DFT results

- Ta$_{6}$MoW$_{4}$Co in Imm2, no. 44: DFT (PBEsol) E$_{form}$ -0.11 eV/atom
- Y$_{4}$N$_{3}$(11$\bar{2}$0) surface in R$\bar{3}$m, no. 166, 5.2 Å film: MACE-MPA-0 (machine-learned potential) surface formation energy 1.55 J m-2
- ZrPd$_{2}$Sb in P6$_{3}$/mmc, no. 194: hybrid DFT (HSE06) density of electronic states g(E) within roughly 0.4 eV on either side of the Fermi level 0.429 states/eV per atom
- HgMoO4 in C2/c, neutral Hg vacancy, 24-atom cell: DFT (PBEsol) (remark: doubtful: the moment doesn't fit the electron count, so bands are partly filled on this k-mesh) M$_{tot}$ per cell 1.259 μ_B, largest local magnetic moment (spin contribution) 0.451 μ_B
- Hf$_{2}$Ta$_{2}$C$_{3}$ in P$\bar{1}$, no. 2, neutral antisite Ta on the Hf sublattice ($\mathrm{Ta_{Hf}}$), 35-atom cell: HSE12s density of electronic states g(E) within roughly 0.4 eV on either side of the Fermi level 0.244 states/eV per atom
- RhZn, (110) slab, about 10 Å thick, with Au for the outermost Rh: hybrid DFT (HSE06) workfunction 4.89 eV
- Cs$_{2}$Ga$_{2}$As$_{2}$O(110) surface in C2/m, no. 12, 3.8 Å film: hybrid DFT (HSE06) conduction band minimum below the vacuum level 1.48 eV
- Ge4HfSnO8 in P2/m, neutral Ge vacancy (site 2 of 2), 42-atom cell, from the pure elements: DFT (r2SCAN) E$_{form}$ 1.34 eV
- Sb$_{3}$AsN$_{4}$O$_{4}$ in P1, no. 1: DFT (r2SCAN) effective mass of electrons 0.48 m_0
- Ga$_{3}$Al$_{2}$As$_{5}$ in Cm, no. 8, In dopant on a Ga site ($\mathrm{In_{Ga}}$) (site 2 of 2), 1 in 9: GW (G₀W₀@PBEsol) calculated largest E$_{g}$ near the Fermi energy 1.675 eV, calculated energy gap between occupied and unoccupied states 1.675 eV; vs experimental value: Al0.40Ga0.60As (alloy, F-43m): band gap 1.92 eV (film, 296 K, band-edge photoluminescence peak energy, composition by AES)
- Ti2VMo5N4 in Pmm2, neutral Ti vacancy (site 2 of 2), 24-atom cell: DFT (r2SCAN) mean outward relaxation of the nearest neighbours around the defect -0.012 Å, largest atomic shift in the host crystal 0.134 Å
- D019 Fe$_{3}$Ga, Ni dopant on a Fe site ($\mathrm{Ni_{Fe}}$), 1 in 18: hybrid DFT (HSE06) (remark: doubtful: it includes the strain energy of another functional's geometry) substitution energy -0.40 eV